1. Mg3Sb2Se6(001) surface [C2/m, no. 12]: DFT-r2SCAN surface energy 0.14 J/m²
2. Ba3Si6O7(CN2)2N4 [P1, no. 1]: PBE0 average volume per atom 14.8 Å³/atom
3. TiW3Cu intermetallic [P4/nmm, no. 129]: DFT-r2SCAN total magnetic moment per atom 0.00 μB/atom
4. Ca2Cu2OI5 [C2/m, no. 12]: DFT-HSE06 calculated energy band gap 2.72 eV
5. Ba5PrCoHf5O18 [R3]: r2SCAN+rVV10 (remark: 4f moments left out) total magnetic moment per atom 0.00 μB/atom
6. Sc3ZrC3O [Pm-3m]: isotropic Eliashberg theory in PBEsol isotropic Migdal–Eliashberg critical temperature 1.7 K
7. vanadium molybdenum oxide V2Mo2O11 [Imm2, no. 44]: r2SCAN+rVV10 total magnetic moment per atom 0.00 μB/atom
8. lithium vanadium oxide LiVO3 [C2/c, no. 15]: DFT-r2SCAN shear modulus of elasticity 15 GPa, modulus of elasticity 37 GPa
9. CaCu2 intermetallic [P63/mmc, no. 194]: DFT-r2SCAN shear modulus of elasticity 23 GPa, modulus of elasticity 63 GPa
10. Ga4SbSi3P3N12 [P-43n, no. 218]: first-order quasi-harmonic phonons in HSE06 (with r2SCAN's k-mesh correction) vibrationally corrected HSE06 volume V at T = 300 K 12.71 Å³/atom, proportion of the positive thermal expansion contribution cancelled by negative-Grüneisen phonons at 300 K in HSE06 8 %, linear thermal expansion coefficient along the a axis at 300 K (HSE06) 2.0 ppm/K, thermal expansion coefficient along the b axis at 300 K (HSE06) 2.0 ppm/K, thermal expansion coefficient along the c axis at 300 K (HSE06) 2.0 ppm/K, minimum linear thermal expansion coefficient over all directions at 300 K (HSE06) 2.0 ppm/K
11. radium tin oxide Ra3SnO [Pm-3m, no. 221]: r2SCAN+rVV10 enthalpy of formation -1.47 eV/atom
12. Pm2GeO5 [P21/c, no. 14]: DFT-r2SCAN enthalpy of formation -3.10 eV/atom